DFT results

Compound & Space group & Case & Method & Remark & Result \\
\hline
FePd2Pt & Fmmm & spins alternating (001) planes & r2SCAN meta-GGA & - & density of states within about 0.4 eV of the Fermi level 0.800 states/eV per atom; largest spin moment on one atom 3.487 μB \\
Ge₃Si₂C & Cm & +4.5% shear strain between [001] and [010] & GFN1-xTB (tight binding) & doubtful: the cells may differ in a second way, such as a distortion that only some of them made, so their differences needn't come from the stated change & density of states within about 0.4 eV of the Fermi level 0.111 states/eV per atom; energy relative to the unstrained cell 2.764 meV/atom \\
Fe₃SSe₂ & P3m1 & on the lattice of Cu3SSe2 & DFT (PBE) & - & density of states within about 0.4 eV of the Fermi level 1.072 states/eV per atom; spin polarisation near the Fermi level -42.45 %; largest spin moment on one atom 3.039 μB \\
Ba3Nb2SnO9 & P4/mmm & - & DFT (PBEsol) & - & density of states within about 0.4 eV of the Fermi level 0.193 states/eV per atom \\
Co3S4 & Fd-3m & +3.6% shear strain between [110] and [001] & DFT (PBE) & - & density of states within about 0.4 eV of the Fermi level 0.665 states/eV per atom; energy relative to the unstrained cell 2.921 meV/atom; shear stress 1.843 GPa \\
ScNi₆C₂Te₂ & Pm & +2.4% biaxial strain in the (100) plane, other dimensions held & DFT (PBEsol) & - & density of states within about 0.4 eV of the Fermi level 0.572 states/eV per atom; energy relative to the unstrained cell 8.401 meV/atom; mean in-plane stress, positive in tension 3.670 GPa \\
WPO₅ & Pnma & - & DFT (PBE) & doubtful & density of states within about 0.4 eV of the Fermi level 0.369 states/eV per atom \\
W3Mo5N8 & C2/m & -2% uniaxial strain along [001] & r2SCAN meta-GGA & doubtful: the cell may not be fully relaxed & density of states within about 0.4 eV of the Fermi level 0.441 states/eV per atom; energy relative to the unstrained cell 5.896 meV/atom; uniaxial stress, positive in tension -9.300 GPa \\
NbMo₃N₄ & P6̄m2 & P-6m2 order with 6% unlike pairs & SCAN & - & density of states within about 0.4 eV of the Fermi level 0.427 states/eV per atom \\
CrWHfN₃ & P3m1 & - & DFT (PBEsol) & not the ground state & density of states within about 0.4 eV of the Fermi level 0.418 states/eV per atom; largest spin moment on one atom 1.912 μB \\
Ti3Nb3Al2C4 & P-3m1 & -1.5% biaxial strain in the (10-10) plane & RPBE & - & density of states within about 0.4 eV of the Fermi level 0.315 states/eV per atom \\
NbW2MoSe8 & Imm2 & at 1.5 GPa & DFT-LDA & doubtful & density of states within about 0.4 eV of the Fermi level 0.273 states/eV per atom \\
TiNbAlC & P6̄m2 & P-6m2 order with 0% unlike pairs & SCAN & - & density of states within about 0.4 eV of the Fermi level 0.340 states/eV per atom \\
HfZrN & Pm & +1.5% biaxial strain in the (001) plane & LAK & - & density of states within about 0.4 eV of the Fermi level 0.421 states/eV per atom \\
Ge₂Si₅C₅ & Cm & at 4.5 GPa & DFT (PBE) & - & density of states within about 0.4 eV of the Fermi level 0.136 states/eV per atom \\
Zr₄Ti₂NbMoSi₈ & Cm & - & rSCAN & - & density of states within about 0.4 eV of the Fermi level 0.452 states/eV per atom \\